We ran DFT-PBEsol on cubic Na3SbSe4 (No. 217) and found that its lowest optical phonon at the zone centre (negative if imaginary) is 59.76 cm⁻¹ and its birefringence (extraordinary less ordinary index) is 0.000.